Q: What does r2SCAN meta-GGA give for cubic HoIr (Pm-3m, #221) (remark: 4f moments left out)?
A: The local spin moment on Ir is 0.21 μ_B.

Q: What does SCAN give for monoclinic Na₂IrO₃ (sodium iridate) (C2/m, #12)?
A: The local spin moment on Ir is 0.45 μ_B.
Measurements on Na2IrO3 (C2/m) find an ordered moment of 0.22 μB (for Ir, zigzag order, neutron diffraction).

Task: estimate the revTPSS result for CsCl-type ZrIr.
Answer: local spin moment on Ir 0.00 μ_B

Q: What does BLYP give for post-perovskite calcium iridate?
A: The local spin moment on Ir is 0.36 μ_B.

Q: What does SCAN give for cubic perovskite barium iridate?
A: The local spin moment on Ir is 0.29 μ_B.